With r2SCAN+rVV10, we obtain for KVN2 (C2/c, #15) a volume of 18 Å³ per atom. With HSE, we obtain for HfGeSe3 (Pnma, #62) a calculated band gap of 1.3 eV. Calculations on the (10-1) face of AcNiC2 (Cc, #9) (treated as non-magnetic) with r²SCAN yield a surface energy of 0.9 J/m². Calculations on the (10-10) face of TiSn2 (P6222, #180) with r²SCAN yield a work function of 4.0 eV. Calculations on As2S9 (R32) with G0W0 with spin-orbit coupling yield a calculated band gap of 3.9 eV. With HSE, we obtain for Ir2CuGa3 (C2) a calculated band gap of 0.0 eV. Calculations on Sr2Ca2Be3(SO4)F12 (P-4m2) with r2SCAN+rVV10 yield a net magnetic moment of 0.0 μB per atom. Calculations on the (100) face of BePdI4 (Ibam, #72) with r²SCAN yield a surface energy of 0.0 J/m². Calculations on HoInO3 (Pnma, #62) with r²SCAN yield a formation energy of -2.8 eV per atom. With DD-RSH-CAM, as a correction to r2SCAN+rVV10, we obtain for the (0001) face of Mg4W3Mo2N10H2 (P63/mmc, #194) an ionisation energy by DD-RSH-CAM of 1.57 eV and an electron affinity by DD-RSH-CAM of 0.59 eV. With r²SCAN, we obtain for the (101) face of TiNbRh2 (I4/mmm, #139) a surface energy of 2.3 J/m². Calculations on AgMg3Pd(PO4)3 (C2/c) with G0W0 with spin-orbit coupling yield a calculated band gap of 3.6 eV. Calculations on beryllium aluminum oxide (Pmma, #51) with r²SCAN yield a calculated band gap of 5.7 eV. Experimentally, BeAl2O4 (chrysoberyl, Pnma) has a band gap of 9.0 eV (single crystal). Calculations on MgZnPtO4 (Imma, #74) with HSE yield a volume of 11 Å³ per atom. With r²SCAN, we obtain for the (211) face of TiGeF6 (P213, #198) (remark: perhaps lowered by a distortion) a surface energy of 0.2 J/m². Calculations on Cd2GaAlAs2S2 (P21) with r²SCAN yield a binding energy of a hydrogen-like donor of 16.3 meV, an orbital radius of a hydrogen-like donor of 41.9 Å and a static permittivity that screens a point charge of 10.5. Calculations on CsAgIn4 (P4/nmm, #129) with r2SCAN+rVV10 yield a density of 6.36 g/cm³, an energy above competing phases of 68 meV/atom, a cohesive energy of 2.56 eV/atom and a states at Fermi level of 0.35 per eV per atom. With HSE, we obtain for CdBe2Se3 (Fdd2) a calculated band gap of 3.4 eV. With r²SCAN, we obtain for Li2Ba6NF11 (P-3m1, #164) a density of 4.60 g/cm³, an energy above competing phases of 123 meV/atom and a cohesive energy of 4.91 eV/atom. Calculations on the (100) face of NbVO5 (Pnma, #62) with band alignment in G0W0 (on r2SCAN's bands) yield an ionisation energy by G0W0 of 9.45 eV and an electron affinity by G0W0 at the most stable face of 5.93 eV. Calculations on Ca replacing La (CaLa) in La2MgTe3Se (Pnma, #62) with the study of a defect (r2SCAN, along one configuration coordinate) yield a room-temperature width of the acceptor's emission band of 0.40 eV and a defect's Huang-Rhys factor of 31.8. With r²SCAN, we obtain for Ca7Ti8TcO24 (Pm, #6) a density of 4.26 g/cm³, an energy above competing phases of 61 meV/atom and a cohesive energy of 6.43 eV/atom. With HSE, we obtain for Zn(NH2)2 (I-42d, #122) a net magnetic moment of 0.0 μB per atom. With HSEsol, we obtain for Na3Li3BeS4 (P63mc) a calculated band gap of 4.4 eV. Calculations on RuCu (R-3m, #166) with r²SCAN yield a net magnetic moment of 0.0 μB per atom. Calculations on Ga4SnGeS2 (I-4) with r²SCAN yield a density of 4.71 g/cm³, an energy above competing phases of 73 meV/atom and a cohesive energy of 3.35 eV/atom. With r²SCAN, we obtain for Hf2Fe3Si (P63/mmc) a bulk modulus of 168 GPa. With r2SCAN+rVV10, we obtain for Hf2CuGe3Te (P4/nmm, #129) a net magnetic moment of 0.0 μB per atom. With PET-MAD corrected by r2SCAN, by classical dynamics, we obtain for K2NiF4-type barium orthoplumbate (element: O, temperature: 1200, vacancies: 2) a log10 of O's tracer diffusion coefficient (or its upper limit) at 1200 K with 2% of its sites empty, in dynamics under a potential corrected by DFT of -6.94 cm²/s and a log ionic conductivity of O (or its upper limit) at 1200 K with 2% of its sites empty of -1.57 log₁₀ of S/cm. With RPBE, we obtain for TiRu2OsAl2 (P-3m1, #164) (remark: +0.94 eV on another face) an adsorption energy of H less that of O by RPBE of 0.46 eV. With r²SCAN, we obtain for Sc9Ti2Ta2C11 (P-1, #2) (remark: the magnetic order is undecided) a net magnetic moment of 0.0 μB per atom. Calculations on Li vacancy in LiAlO2 (I-42d) with the study of a defect (r2SCAN, against HSE06's band edges, with one trapped carrier's self-interaction removed) yield a defect's formation energy in mid-gap, under the growth that favours it of 1.28 eV.